Simulation summary

| compound | space group | system | functional | electronic DOS in a window of about ±0.4 eV centered on the Fermi energy [states/eV per atom] |
|---|---|---|---|---|
| orthorhombic intermetallic Mg₈AuAl₂ | Immm | neutral interstitial H atom (Hᵢ), supercell size: 44 atoms | HISS | 0.275 |
| orthorhombic FeB₄ | - | - | HSE06 | 0.200 |
| tetragonal intermetallic Ir₄Ru₅ | I4/mmm | - | AM05 | 0.916 |
| monoclinic intermetallic La₃Al₂Tl₂Sn₂ | Cm | - | TM | 0.397 |
| Nb4CoAs | P4/mcc | neutral Co vacancy, 24-atom cell | r2SCAN+rVV10 | 0.800 |
| HfSnSe2Te2 | P-3m1 | Ta substituting for Hf, 1 in 4 | HSE06+D3(BJ) | 0.181 |
| Hf2RhNiCu2Al2 | P-4m2 | - | r2SCAN-L | 0.510 |
| rhombohedral Pt₃Y₈PSe₄ | R3̄m | neutral Y vacancy (V(Y)) (next to 1 P, 2 Pt and 3 Se), supercell size: 32 atoms | HSE06 | 0.470 |
| rhombohedral intermetallic Sc₂Rh₃Sn₂ | R3m | Bi on the Sn site (Bi(Sn)) (11-fold site), sublattice concentration 1/8 | HSE06 | 0.241 |
| trigonal intermetallic Mg₃Zn₈Sn | P3m1 | neutral interstitial H atom (Hᵢ), supercell size: 36 atoms | vdW-DF2 | 0.293 |
| Ti5WZn2 | I4/mmm | Nb substituting for Ti (next to 8 Ti, 2 W and 4 Zn), 1 in 20 | r2SCAN+SOC | 1.189 |
| orthorhombic intermetallic W₃Mo₁₃ | Amm2 | neutral antisite Mo on the W sublattice (Mo(W)) (next to 7 Mo and 1 W), supercell size: 32 atoms | LDA | 0.669 |
| IrAl3 | P63/mmc | Ga substituting for Al (11-fold site), 16.7% Ga | PBEsol | 0.249 |
| trigonal intermetallic Cu₂Al₃ | P3̄m1 | Hf on the Al site (Hf(Al)) (11-fold site), sublattice concentration 1/27 | PBEsol | 0.298 |
| Ti2Rh2ZnCu | C2/m | - | rMS-RPBEl | 0.631 |
| hexagonal Ta₂WMoSe₈ (tantalum tungsten molybdenum selenide) | P6̄m2 | neutral Ta vacancy (V(Ta)), supercell size: 36 atoms | PBEsol | 0.367 |